Calculated properties

| Formula | System | Theory | Remark | Number of free electrons donated by each dopant atom |
|---|---|---|---|---|
| ZnSe (F-43m) with Br on 6.25% of the Se sites (1.4×10²¹ cm⁻³) | periodic array of neutral dopants, at the undoped r2SCAN lattice, no spin-orbit coupling | TASK on r2SCAN geometries | not checked against measurements | 1 |
| Zn₂SnO₄ (P₄₁₂₂) with Sb replacing 6.25% of the Zn atoms, i.e. 1.5×10²¹ Sb atoms per cm³ | periodic neutral impurity centers of point group 2, first coordination shell of 4 O, pristine r2SCAN lattice vectors, non-SOC calculation | r2SCAN | not checked against measurements; one dopant per cell can't show mixed charge states | 1 |
| Si₃Ge (P-4m2) doped with bismuth to 3.8×10²⁰ cm⁻³ (3.12% of the germanium sites) | ordered alloy supercell, periodic charge-neutral doping, pristine r2SCAN lattice constants, SOC not included | TASK on r2SCAN geometries | not checked against measurements | 1 |
| In₂O₃ (Ia-3) doped with chlorine to 4.8×10²⁰ cm⁻³ (1.04% of the oxygen sites) | periodic charge-neutral doping, pristine r2SCAN lattice constants, SOC not included | r2SCAN | not checked against measurements | 1 |